We ran ωB97M-V//ωB97X-D3(BJ) on gaseous Ni(Me-amd)(HCOO) (Me-amd: N,N'-dimethylacetamidinate) (remark: spin-contaminated) and found that its E(triplet) − E(singlet) is 4.3 kJ/mol.
We ran ωB97M-V//ωB97X-D3(BJ) on gaseous RuO(CH3CH(CH3)O)F3 and found that its E(triplet) − E(singlet) is 32.7 kJ/mol.
When gaseous RuO(CH3N(CH3)NH)F3 is calculated with PBE0-D3(BJ)//ωB97X-D3(BJ) (remark: spin-contaminated), the E(triplet) − E(singlet) is 22.6 kJ/mol.